First-principles data

crystal & method & remark & intrinsic activation energy of the surface step, from the adsorbed reactant [eV] \\
\hline
*Hf(NH2)Cl3 → *Hf(NH)Cl3 + *H on the Hf/N-terminated HfN(100) facet & rev-vdW-DF2 & this method missed its lab check; the program warned about an electronic state & 1.39 \\
conversion of the ring species cyclo[CH2CH2CH2CH2CH2CH2]* to cyclo[CH2CH2CH2CH2CH2CH]* with release of H* onto Ni(111) & RPBE//rev-vdW-DF2 & the reactant is unbound in this method, so this means little & 1.05 \\